DFT results

MEAM (force field) gives L10 CoPt in P4/mmm, No. 123 a mixing enthalpy (reference states: Co and Pt, both in space group Fm-3m) of -168.8 meV atom⁻¹.